DFT results

C6H5FN2O4 (space group Pc, #7) by r²SCAN+SOC → spin splitting of the valence band 0.00 meV, conduction-electron spin splitting 0.00 meV
C10H8O8Zn (space group C2/c, #15) by r²SCAN+rVV10 → avg. Bader vol. (Zn) 10.9 Å^3, avg. Bader vol. (H) 3.7 Å^3, avg. Bader vol. (C) 8.7 Å^3, avg. Bader vol. (O) 15.8 Å^3
Ca3Mg4Pt4 (space group Immm, #71) by DFT (r2SCAN) → theoretical band gap 0.00 eV
ScPdAg (space group Cmcm, #63) by DFT (r2SCAN) → real part of the dielectric function at 633 nm 3.1, imaginary relative permittivity (2nk) at 633 nm 14
LaMgAuAl2 (space group Imm2) by DFT (r2SCAN) → occupation n_5d per La atom 2.3, occupied La 5d band centre relative to E_F -1.90 eV, occupation n_4f per La atom 0.1, occupied La 4f band centre relative to E_F -1.51 eV, occupation n_5d per Au atom 9.6, occupied Au 5d band centre relative to E_F -5.22 eV
U2PuN3 (space group Immm, #71) by DFT (r2SCAN) → product of resistivity and electron mean free path along the least favourable axis 39.5 ×10⁻¹⁶ Ω m²
CaBi2O3(TeO3) (space group R3, #146) by DFT (r2SCAN) → stiffness matrix element C15 14.0 GPa
La5PdGa2 (space group Pbam, #55) by DFT (r2SCAN) → interband part of Im ε(ω) at a photon energy of 0.5 eV 78, interband part of Im ε(ω) at a photon energy of 0.75 eV 57, interband part of Im ε(ω) at a photon energy of 1 eV 42, interband part of Im ε(ω) at a photon energy of 1.25 eV 31, interband part of Im ε(ω) at a photon energy of 1.5 eV 25, interband part of Im ε(ω) at a photon energy of 2 eV 19